formula & space group & theory & lowest q = 0 optical phonon frequency ν_opt (minus sign if imaginary) [cm-1] & total EPC strength λ & conduction-electron mean free path at 300 K [nm] \\
\hline
GaRuZn & No. 47 & DFT (PBEsol) & 108.2 & 0.219 & 14.92 \\